Simulation summary

AlFeRh2 (space group I4/mmm, No. 139) | the RPA on formation and cohesion (on r2SCAN's orbitals) | random-phase-approximation (RPA) formation energy -0.68 eV per atom | RPA atomization energy per atom 5.37 eV per atom
barium tetraborate (space group Pmn2_1, No. 31) | the RPA on formation and cohesion (on r2SCAN's orbitals) | random-phase-approximation (RPA) formation energy -2.86 eV per atom | RPA atomization energy per atom 6.31 eV per atom
Y2Zr2O7 (space group P1) | the RPA on formation and cohesion (on r2SCAN's orbitals) (remark: from hcp Zr) | random-phase-approximation (RPA) formation energy -3.80 eV per atom; vs experiment: Y2Zr2O7 (Fm-3m): formation enthalpy -985.18 kcal/mol (298 K)
calcium selenide (space group P6_3/mmc, No. 194) | the RPA on formation and cohesion (on r2SCAN's orbitals) | random-phase-approximation (RPA) formation energy -2.22 eV per atom | RPA atomization energy per atom 4.19 eV per atom; vs experiment: CaSe (Fm-3m): formation enthalpy -88 kcal/mol (298 K), cohesive energy 185 kcal/mol, or 4.01 eV per atom
titanium arsenide (space group P6_3/mmc, No. 194) | the RPA on formation and cohesion (on r2SCAN's orbitals) (remark: from hcp Ti) | random-phase-approximation (RPA) formation energy -0.95 eV per atom
SnNiY (space group Pnma, No. 62) | the RPA on formation and cohesion (on r2SCAN's orbitals) (remark: from white Sn) | random-phase-approximation (RPA) formation energy -0.79 eV per atom
AlGaCu2S4 (space group I-4, No. 82) | the RPA on formation and cohesion (on r2SCAN's orbitals) | random-phase-approximation (RPA) formation energy -0.89 eV per atom | RPA atomization energy per atom 3.81 eV per atom
TiZr2O6 (space group C2/c, No. 15) | the RPA on formation and cohesion (on r2SCAN's orbitals) (remark: from hcp Zr and hcp Ti) | random-phase-approximation (RPA) formation energy -3.46 eV per atom
Al3SiBC4 (space group R3m, No. 160) | the RPA on formation and cohesion (on r2SCAN's orbitals) | random-phase-approximation (RPA) formation energy -0.20 eV per atom | RPA atomization energy per atom 5.55 eV per atom
sodium hexafluoroantimonate(V) (space group R-3, No. 148) | the RPA on formation and cohesion (on r2SCAN's orbitals) | random-phase-approximation (RPA) formation energy -2.63 eV per atom | RPA atomization energy per atom 3.64 eV per atom; vs experiment: NaSbF6 (Fm-3m): formation enthalpy -2060 kJ/mol (298 K)
arsenic(V) oxide (space group C2/c, No. 15) | the RPA on formation and cohesion (on r2SCAN's orbitals) | random-phase-approximation (RPA) formation energy -1.26 eV per atom | RPA atomization energy per atom 3.82 eV per atom; vs experiment: As2O5 (P212121): formation enthalpy -921 kJ/mol, or -1.36 eV/atom (298 K), cohesive energy 4.32 eV per atom
TaInF6 (space group R-3, No. 148) | the RPA on formation and cohesion (on r2SCAN's orbitals) (remark: from fcc In) | random-phase-approximation (RPA) formation energy -2.98 eV per atom